{"formula": "BaCu2GeS3Se", "sg": "P1, #1", "xc": "r2SCAN+D3(BJ)", "remark": "doubtful", "average electronic part of the relative permittivity": 6.842, "n_avg (long-wavelength limit, mean over directions)": 2.616}
{"formula": "Fr2ScInI6", "sg": "Fm-3m, #225", "xc": "DFT (r2SCAN)", "average electronic part of the relative permittivity": 4.406, "n_avg (long-wavelength limit, mean over directions)": 2.099, "Δn (ne − no)": 0.000}